DFT results

DFT-HSE06 predicts that the (110) surface of Ir3Si7 (space group Im-3m) (ending in Si over IrSi2, from the bulk band edges) has an ionization energy of 4.8 eV.
DFT-HSE06 predicts that MgO(2 1 0) surface (MgO termination above MgO, from the bulk band edges) has an ionization energy of 6.2 eV. As measured, MgO (Fm-3m) has an ionisation energy of 6.7 eV (MIES).